DFT results

We ran AM05 on ordered Sr2Si0.5Ge0.5O4 [No. 65] and found that its E_mix (ref. Sr2SiO4 and Sr2GeO4, both I4/mmm) is -0.597 meV per atom.